Relaxed structures from a DFT study of a C vacancy near the interface of nitrided SiO2 on the polar faces of 4H-SiC

They can include metastable forms and reference structures, such as a clean host or a free molecule. Learned potentials proposed many of the starting structures, and made any amorphous part.

A periodic cell (C165H6N26O124Si244, charge -1, net moment 1 μB), relaxed in HSE06:
565
Lattice="10.6704 11.089 0 -11.524 11.089 0 -0.4669 -0.38 26.8402" pbc="T T T"
C -3.527 11.8 0.561
C 7.567 11.803 0.563
C 3.298 7.308 0.706
C 0.211 7.959 0.691
C -9.485 13.165 0.729
C 1.609 13.164 0.735
C 2.862 18.4 0.728
C -0.217 19.051 0.72
C -0.963 2.953 0.819
C -4.759 6.53 0.773
C -1.388 14.041 0.825
C -5.176 17.626 0.77
C 1.222 5.076 0.876
N -2.718 8.798 0.912
N 8.392 8.806 0.934
N -5.684 9.576 0.893
N 5.416 9.582 0.899
N -0.546 10.983 0.921
N 10.553 10.985 0.931
N -6.508 12.479 0.946
C 0.791 16.164 0.896
N -1.845 5.837 1.028
N -8.641 10.264 0.973
N 2.458 10.264 0.965
N 4.584 12.481 0.953
N -4.419 14.712 0.995
N 6.67 14.711 0.995
N -7.318 15.392 0.99
N 3.768 15.39 1.005
N -2.267 16.929 1.04
Si -6.068 7.869 1.317
Si 5.036 7.871 1.312
Si 1.999 8.564 1.348
Si -1.046 9.3 1.316
Si -3.989 10.018 1.281
Si 7.114 10.023 1.29
Si -1.788 12.235 1.332
Si 9.308 12.236 1.334
Si -1.461 20.398 1.349
Si 0.773 3.35 1.44
Si 2.954 5.533 1.442
Si -3.048 7.089 1.426
Si -6.95 10.771 1.391
Si 4.146 10.773 1.392
Si -9.939 11.43 1.392
Si 1.157 11.426 1.383
Si -4.834 13.005 1.372
Si 6.26 13.006 1.376
Si -7.753 13.696 1.382
Si 3.337 13.693 1.392
Si -3.465 18.184 1.436
Si 1.565 19.662 1.382
Si -2.319 4.149 1.454
Si -0.156 6.264 1.482
Si 0.343 14.436 1.452
Si -2.741 15.24 1.46
Si -5.671 15.885 1.456
Si 5.418 15.88 1.463
Si 2.52 16.624 1.459
Si -0.581 17.356 1.505
C -6.103 7.789 3.225
C 5.001 7.789 3.219
C 1.997 8.511 3.241
C -0.967 9.252 3.223
C -3.963 10.042 3.203
C 7.137 10.046 3.212
C -1.835 12.234 3.231
C 9.258 12.237 3.227
C 0.752 3.357 3.297
C -2.265 4.101 3.314
C 2.89 5.582 3.305
C -0.116 6.306 3.327
C -3.118 7.07 3.295
C -6.946 10.746 3.265
C 4.147 10.747 3.272
C -9.935 11.5 3.272
C 1.156 11.481 3.268
C -4.804 12.958 3.256
C 6.287 12.959 3.262
C -7.799 13.703 3.266
C 3.288 13.695 3.282
C 0.323 14.437 3.314
C -2.685 15.192 3.322
C -5.656 15.938 3.315
C 5.43 15.931 3.324
C 2.455 16.674 3.323
C -3.532 18.166 3.305
C 1.561 19.621 3.283
C -1.376 20.357 3.265
C -0.54 17.396 3.351
Si 0.3 1.631 3.895
Si 2.46 3.845 3.92
Si -0.549 4.58 3.928
Si -3.539 5.341 3.938
Si 4.59 6.078 3.918
Si 1.595 6.8 3.917
Si -1.406 7.552 3.917
Si -4.397 8.311 3.88
Si 6.707 8.314 3.883
Si -7.384 9.025 3.897
Si 3.714 9.018 3.88
Si 0.726 9.75 3.886
Si -2.256 10.498 3.861
Si 8.845 10.506 3.878
Si -5.244 11.243 3.898
Si 5.855 11.243 3.9
Si -8.221 11.981 3.903
Si 2.864 11.972 3.91
Si -0.123 12.706 3.902
Si -3.11 13.455 3.906
Si 7.985 13.454 3.909
Si -6.084 14.198 3.906
Si 5.003 14.191 3.917
Si 2.029 14.936 3.935
Si -0.971 15.667 3.946
Si -3.957 16.437 3.941
Si 4.158 17.168 3.929
Si 1.166 17.903 3.945
Si -1.822 18.654 3.941
Si 0.312 20.892 3.961
C 0.277 1.662 5.757
C 2.452 3.846 5.797
C -0.558 4.6 5.796
C -3.544 5.335 5.812
C 4.586 6.074 5.8
C 1.589 6.801 5.802
C -1.411 7.552 5.799
C -4.403 8.292 5.782
C 6.701 8.295 5.785
C -7.383 9.021 5.796
C 3.714 9.012 5.782
C 0.73 9.744 5.78
C -2.258 10.489 5.763
C 8.842 10.496 5.776
C -5.241 11.236 5.794
C 5.852 11.235 5.796
C -8.184 12 5.765
C 2.865 11.971 5.8
C -0.123 12.705 5.79
C 7.983 13.449 5.796
C -3.104 13.45 5.793
C -6.065 14.208 5.784
C 5.005 14.191 5.801
C 2.021 14.939 5.813
C -0.969 15.673 5.82
C -3.952 16.434 5.816
C 4.153 17.164 5.81
C 1.162 17.915 5.828
C -1.818 18.659 5.821
C -10.339 9.855 5.904
Si 0.72 3.366 6.398
Si -2.265 4.094 6.409
Si 2.879 5.569 6.413
Si -0.13 6.319 6.41
Si -3.12 7.058 6.424
Si -6.105 7.796 6.433
Si 5 7.792 6.424
Si 2.011 8.519 6.426
Si -0.979 9.267 6.416
Si -3.967 10.006 6.415
Si 7.137 10.009 6.421
Si -6.958 10.746 6.43
Si 4.144 10.735 6.421
Si 1.157 11.465 6.405
Si -1.831 12.205 6.4
Si 9.273 12.212 6.41
Si -4.811 12.958 6.42
Si 6.282 12.956 6.427
Si -7.765 13.71 6.402
Si 3.302 13.699 6.421
Si 0.311 14.433 6.42
Si -2.685 15.184 6.416
Si -5.659 15.927 6.426
Si 5.423 15.921 6.431
Si 2.448 16.671 6.433
Si -0.549 17.411 6.431
Si -3.531 18.158 6.434
Si -9.087 8.558 6.473
Si -9.882 11.694 6.535
Si -1.385 20.389 6.46
C 0.714 3.344 8.265
C -2.276 4.087 8.276
C -5.252 4.82 8.316
C 2.877 5.558 8.286
C -0.133 6.311 8.283
C -3.116 7.043 8.314
C -6.106 7.773 8.32
C 4.992 7.775 8.313
C 2.007 8.509 8.32
C -0.977 9.26 8.307
C -3.97 9.99 8.306
C 7.127 9.99 8.311
C -6.97 10.717 8.321
C 4.14 10.723 8.315
C 1.159 11.45 8.283
C -1.833 12.19 8.276
C 9.267 12.178 8.281
C -4.816 12.946 8.306
C 6.276 12.947 8.312
C -7.775 13.688 8.266
C 3.306 13.689 8.297
C 0.31 14.422 8.299
C -2.698 15.175 8.285
C -5.678 15.909 8.31
C 2.453 16.645 8.307
C -0.562 17.391 8.304
C -3.545 18.132 8.322
C -1.411 20.335 8.337
C -9.091 8.491 8.353
Si -9.531 13.012 8.627
Si -1.008 2.822 8.847
Si -3.968 3.588 8.932
Si 1.162 5.078 8.871
Si -1.828 5.798 8.924
Si -4.826 6.544 8.946
Si 0.293 8.017 8.946
Si -2.685 8.769 8.938
Si -5.69 9.494 8.948
Si 5.422 9.49 8.948
Si -0.543 10.98 8.934
Si -3.539 11.712 8.931
Si 7.571 11.711 8.935
Si -6.537 12.441 8.922
Si 4.572 12.45 8.94
Si 1.609 13.163 8.889
Si -1.433 13.923 8.866
Si -4.398 14.675 8.931
Si -7.39 15.396 8.932
Si 0.738 16.182 8.897
Si -2.258 16.89 8.938
Si -5.253 17.628 8.943
Si -7.81 7.276 8.972
Si 3.287 7.269 8.95
Si -8.741 10.243 9.013
Si 2.431 10.23 8.954
Si -11.568 10.961 8.987
Si 3.717 15.411 8.952
Si -0.135 19.105 8.968
Si -3.109 19.859 8.954
C -9.503 13.061 10.604
C -1.023 2.813 10.695
C 1.165 5.08 10.728
C 1.618 13.145 10.748
C -1.441 13.913 10.714
C -3.962 3.586 10.825
C -1.825 5.788 10.823
C -4.821 6.533 10.841
C -2.681 8.768 10.83
C -5.681 9.468 10.848
C 5.41 9.471 10.847
C -0.535 10.981 10.838
C -3.536 11.71 10.827
C 7.554 11.709 10.831
C -6.53 12.427 10.817
C 4.563 12.443 10.834
C -4.39 14.671 10.825
C -7.39 15.389 10.837
C 0.738 16.185 10.758
C -2.256 16.877 10.839
C -5.257 17.616 10.838
C -3.121 19.849 10.845
C -7.815 7.249 10.876
C 3.277 7.253 10.855
C 0.28 8.003 10.852
C -8.664 10.184 10.921
C 2.422 10.217 10.864
C -11.661 10.959 10.889
C 3.72 15.404 10.861
C -0.151 19.091 10.878
Si 0.743 3.276 11.062
Si 0.303 14.412 11.142
Si -1.397 1.125 11.434
Si -2.229 4.046 11.417
Si -3.104 7.035 11.427
Si -3.979 9.987 11.448
Si -1.818 12.221 11.431
Si -4.832 12.945 11.427
Si 6.272 12.951 11.435
Si -7.848 13.64 11.389
Si -2.665 15.14 11.432
Si -3.543 18.12 11.437
Si -5.231 4.81 11.475
Si 2.839 5.516 11.468
Si -0.116 6.254 11.466
Si -6.111 7.739 11.495
Si 4.981 7.736 11.485
Si -9.111 8.468 11.507
Si 1.984 8.479 11.477
Si -0.978 9.267 11.468
Si 7.116 9.988 11.454
Si -6.958 10.702 11.465
Si 4.138 10.714 11.458
Si -9.944 11.444 11.486
Si 1.162 11.472 11.499
Si 3.277 13.677 11.46
Si -5.672 15.889 11.464
Si 2.418 16.614 11.496
Si -0.551 17.352 11.494
Si -1.42 20.348 11.493
C 0.755 3.282 12.8
C 0.305 14.401 12.865
C -1.376 1.16 13.333
C -2.189 4.033 13.334
C -3.095 7.044 13.292
C -3.987 9.995 13.336
C 7.104 9.997 13.341
C 4.134 10.698 13.349
C -1.799 12.245 13.329
C -4.845 12.957 13.298
C 6.255 12.963 13.306
C -7.847 13.67 13.321
C -2.626 15.122 13.35
C -3.532 18.13 13.303
C -5.189 4.818 13.391
C 2.823 5.48 13.407
C -0.124 6.23 13.418
C -6.128 7.707 13.418
C 4.964 7.705 13.406
C -9.135 8.457 13.392
C 1.966 8.466 13.364
C -0.985 9.297 13.379
C -6.957 10.693 13.357
C 3.259 13.688 13.369
C -5.625 15.902 13.38
C 2.396 16.573 13.435
C -1.42 20.379 13.402
C -9.935 11.484 13.488
C 1.163 11.491 13.487
C -0.56 17.321 13.45
Si 2.212 3.708 13.834
Si -0.359 4.353 13.833
Si 0.361 1.818 13.858
Si -2.689 2.347 13.915
Si -3.424 5.315 13.908
Si -1.414 7.562 13.941
Si -7.416 8.966 13.933
Si 3.682 8.966 13.918
Si -2.296 10.539 13.937
Si 8.799 10.543 13.943
Si -5.271 11.236 13.939
Si 5.825 11.24 13.939
Si -0.073 12.913 13.886
Si -3.124 13.431 13.912
Si 1.78 14.808 13.882
Si -0.806 15.453 13.891
Si -3.866 16.402 13.917
Si 4.547 5.944 14.036
Si -4.395 8.249 13.962
Si 6.694 8.25 13.963
Si -8.195 11.959 13.987
Si 2.905 11.964 13.999
Si -6.118 14.197 13.958
Si 4.994 14.205 13.984
Si -1.853 18.652 13.962
Si -6.544 5.948 14.052
Si 1.566 6.709 14.065
Si -10.385 9.725 14.069
Si 0.718 9.727 14.056
Si 1.135 17.801 14.092
C 0.736 3.289 15.124
C 0.301 14.369 15.178
H -4.372 8.245 15.442
H 6.702 8.245 15.444
O -3.128 5.435 15.522
O 3.485 8.923 15.541
O -3.564 16.521 15.532
O -2.716 2.19 15.556
O -7.614 8.922 15.558
O -2.55 10.729 15.572
O 8.541 10.735 15.578
O 3.21 12.049 15.624
O -7.888 12.056 15.612
O -3.139 13.269 15.553
O 4.546 5.668 15.681
N -1.579 7.756 15.657
N -5.225 11.495 15.682
N 5.868 11.496 15.683
N -6.168 14.186 15.725
N 4.942 14.185 15.748
O 4.127 16.756 15.694
N -2.022 18.845 15.676
N 1.63 6.777 15.849
N 0.739 9.411 15.803
N 0.302 20.5 15.819
N 1.199 17.867 15.874
H 0.711 3.276 16.211
Si -3.605 11.836 16.178
Si 7.489 11.844 16.179
Si -8.974 8.424 16.286
Si 2.13 8.418 16.27
Si 4.625 12.549 16.283
Si -6.473 12.55 16.271
H 0.284 14.339 16.265
Si -2.097 6.301 16.416
Si -2.537 17.388 16.43
O -0.73 5.426 16.698
Si -0.611 8.758 16.684
Si -6.518 15.575 16.713
Si 4.589 15.576 16.728
O -1.167 16.517 16.713
Si -1.049 19.847 16.698
Si 0.614 6.243 17.169
Si 0.178 17.335 17.188
O -4.971 5.168 17.707
O -2.866 6.754 17.735
O 0.033 7.668 17.712
O -5.411 16.254 17.702
O -3.307 17.837 17.748
O -0.405 18.76 17.73
O -8.527 8.433 17.817
O 2.583 8.415 17.8
O -1.301 9.683 17.819
O -3.606 11.951 17.759
O 7.482 11.962 17.759
O -7.603 15.013 17.825
O 3.501 15.016 17.838
O -1.752 20.768 17.83
O -6.62 12.605 17.89
O 4.471 12.599 17.901
Si -4.211 6.341 18.511
Si -4.654 17.421 18.519
O 1.157 5.65 18.604
O 0.724 16.741 18.621
O -5.121 7.67 18.688
O 5.959 7.661 18.7
Si -7.527 13.669 18.738
Si 3.565 13.667 18.745
O 0.29 0.642 18.811
O -0.165 11.75 18.832
O -9.008 13.069 18.948
O 2.079 13.071 18.94
Si -1.085 10.464 19.21
Si -1.508 21.559 19.21
Si 2.46 8.853 19.331
O -5.08 10.335 19.3
O 6.037 10.328 19.302
O 2.052 10.416 19.347
Si -3.904 11.457 19.254
Si 7.196 11.468 19.257
Si -8.633 8.851 19.354
O -9.016 10.42 19.398
Si -9.801 11.826 19.562
Si 1.286 11.828 19.552
Si -5.561 8.833 19.726
Si 5.531 8.835 19.729
O -2.536 10.8 19.761
O 8.579 10.849 19.769
O -3.651 5.808 19.923
O -4.089 16.888 19.93
Si 0.682 6.375 20.017
O -7.149 8.756 19.972
O 3.939 8.786 19.962
Si 0.248 17.469 20.032
O -0.953 6.203 20.122
O 1.427 7.837 20.072
O -4.1 12.798 20.129
O 6.976 12.807 20.128
O -1.388 17.299 20.125
O 0.999 18.928 20.089
O -6.911 13.869 20.211
O 4.172 13.862 20.222
O -0.378 9.827 20.564
O -0.807 20.919 20.564
Si -2.292 5.505 20.745
Si -2.723 16.594 20.747
O -2.178 3.876 20.844
O -2.6 14.966 20.843
O -4.877 8.47 21.135
O 6.197 8.466 21.145
O -10.119 11.976 21.157
O 1.002 11.96 21.154
Si -3.191 2.7 21.324
Si -3.609 13.786 21.323
O 1.191 5.676 21.394
O 0.749 16.771 21.411
Si -6.4 13.701 21.731
Si 4.692 13.701 21.739
Si -10.893 10.701 21.826
Si 0.212 10.697 21.825
O -4.981 14.471 21.867
O 6.11 14.475 21.872
O -2.534 6.101 22.218
O -3.474 10.418 22.162
O 7.617 10.411 22.154
O -6.08 12.169 22.168
O 5.015 12.17 22.177
O -2.955 17.188 22.223
O -2.472 1.834 22.49
Si -4.478 9.21 22.495
Si 6.612 9.208 22.5
O -2.891 12.928 22.495
O -7.529 14.218 22.748
O -0.575 0.074 22.77
O -9.836 9.947 22.797
O 1.258 9.939 22.804
O -0.993 11.172 22.764
O 3.564 14.219 22.757
Si 1.293 5.788 22.997
Si -2.55 11.428 23.004
Si 8.537 11.423 23
Si 0.862 16.88 23.014
O -5.758 9.822 23.258
O 5.34 9.825 23.273
O -3.749 8.15 23.422
O 7.346 8.147 23.422
O 1.849 4.38 23.524
Si -3.364 6.599 23.489
O 2.333 6.931 23.459
Si -6.226 11.333 23.546
O 1.412 15.465 23.532
Si -3.784 17.687 23.494
O 1.911 18.013 23.475
Si 4.866 11.335 23.555
O -4.7 5.709 23.691
O -5.115 16.79 23.692
O -0.092 6.114 23.75
O -0.516 17.214 23.775
O -7.786 11.313 23.879
O 3.306 11.311 23.883
Si 3.195 3.672 24.031
Si 2.761 14.762 24.038
Si -9.059 10.379 24.159
Si 2.035 10.375 24.165
O -2.896 11.112 24.569
O 8.184 11.108 24.564
O -6.518 7.329 24.693
O 4.584 7.325 24.666
O 4.204 4.691 24.775
Si -5.808 5.878 24.844
Si 5.296 5.876 24.839
O -2.452 6.543 24.801
Si -8.112 7.539 24.812
Si 2.992 7.536 24.794
O -5.368 11.961 24.787
O 5.718 11.968 24.797
O 3.767 15.786 24.78
O -2.877 17.639 24.809
O -8.54 9.072 24.924
O 2.559 9.067 24.927
Si -0.968 6.057 25.11
O -10.006 11.247 25.127
O 1.089 11.245 25.134
O -8.872 13.643 25.065
O 2.225 13.641 25.072
Si -1.397 17.154 25.132
O -0.042 2.183 25.231
O -0.468 13.275 25.236
O -2.811 2.366 25.363
O -3.236 13.457 25.368
O -1.121 4.48 25.486
Si -3.909 11.96 25.527
Si 7.181 11.96 25.529
O -1.548 15.574 25.499
Si 1.435 1.673 25.695
Si 1.007 12.762 25.7
Si -1.356 2.921 25.845
Si -1.782 14.013 25.851
O 2.558 6.732 26.14
O -0.295 7.153 26.136
O -4.996 5.889 26.231
O -5.418 16.992 26.226
O 2.111 17.837 26.162
O -0.73 18.248 26.164
H 0.797 4.706 26.628
H 0.363 15.794 26.647
